Within DFT-r2SCAN, one I atom captured by the Sc monovacancy in cubic scandium trialuminide in Pm3̄m (3 Sc and 9 Al neighbouring I, after migration of one Al from its own sublattice to that of Sc) (remark: not checked against measurements; the small cell strains the interstitial, raising its energy) is found to have a binding energy E_b between the vacancy and the I interstitial (zero-point vibrations omitted, positive if binding is favourable) of 2.44 eV and a ZPE-corrected binding energy of interstitial iodine to the vacancy (positive for attraction) of 2.44 eV.